Simulation summary

According to PBEsol, the (10-10) surface of NbTi2C3 (space group P-3m1) (13.3 Å film) has a surface energy γ of 3.96 J/m².

According to r2SCAN, LaYAgZn (space group F-43m) has a unit-cell parameter a of 7.408 Å.

At the LDA level, As at the C position (5-fold site) in rhombohedral Al₄C₃ (1 in 27) (remark: doubtful: it includes the strain energy of another functional's geometry) shows a substitution energy of 2.74 eV.

At the rVV10 level, a nanosheet of γ-InSe (2 layers) shows a m_h* (harmonic average over directions) of 1.704 m_0.

At the HSE06 level, B at the C position (site 2 of 2) in Y₂C₂Se (space group No. 2) (1 in 12) shows an electronic density of states near the Fermi level (within about 0.4 eV) of 0.202 states/eV per atom.

According to PBEsol, the (010) surface of Mg2Ag3In (space group Cmmm) (20.8 Å film) has an electronic density of states near the Fermi level (within about 0.2 eV) of 0.289 states/eV per atom.

At the rev-vdW-DF2 level, a (101̄0)-oriented NaN₃ surface (space group No. 166) (7.4 Å film) shows an IP of 4.10 eV.

According to TM, Au substituting for Co in Mn2CoAl (space group F-43m) (1 in 8) (remark: doubtful: the moment doesn't fit the electron count, so bands are partly filled on this k-mesh) has a calculated energy gap between occupied and unoccupied states of 0.000 eV.

According to HSE06+D3(BJ), a neutral Se vacancy (site 6 of 7) in In₂Ga₆Se₇S (space group No. 156) (48-atom cell) has a calculated widest band gap in the vicinity of the Fermi level of 0.872 eV and a calculated energy gap between occupied and unoccupied states of 0.872 eV.

At the HSE06 level, La at the Ba position in BaSc₂ZrO₆ (space group No. 31) (1 in 4) shows a substitution energy of 0.38 eV.

At the HSE06 level, the (001) surface of NaVF4 (space group P21/c) (11.0 Å film) shows a net spin moment of 0.33 μB/atom.

According to r2SCAN, a neutral H interstitial in WSTe (space group P-6m2) (24-atom cell, from the pure elements) (remark: doubtful: it includes the strain energy of another functional's geometry) has a defect formation enthalpy ΔH_f of 0.45 eV.